With HSE06, we obtain for RhZnTlI₆ (P312, No. 149) a calculated direct band gap of 2.151 eV.